Simulation summary

r2SCAN+rVV10 run on perovskite CaTiO3 with 6 Hf for Ti in 8 formula units, one quasi-random cell, stress-free (remark: not checked against measurements) finished: energy with respect to 0.25 CaTiO₃ + 0.75 CaHfO₃ in their perovskite phases = 51.7 meV per formula unit